Calculated properties

Zn2MgS3 (space group Cmc21, No. 36), bands: hse06, direction: fastest, kelvin: 300, field: 100, length: 50, mass: 0.23, screening: 0.089
functional: ensemble Monte Carlo (on r²SCAN's valleys corrected by HSE06, with an input set by hand)
remark: with an input chosen by hand
mean velocity of electrons over their first 50 nm at 100 kV/cm: 1.42 10⁷ cm/s
electron mobility along the field by Monte Carlo: 280 cm²/(V s)

titanium tin carbide MAX phase (space group P63/mmc, No. 194)
functional: DFT (r2SCAN)
formation energy: -0.80 eV/atom

In3AsSe3 (space group Cm, No. 8)
functional: r²SCAN+rVV10
formation energy: -0.57 eV/atom

Na3K2SiP3 (space group Pnma, No. 62)
functional: DFT (r2SCAN)
net magnetic moment: 0.00 μB/atom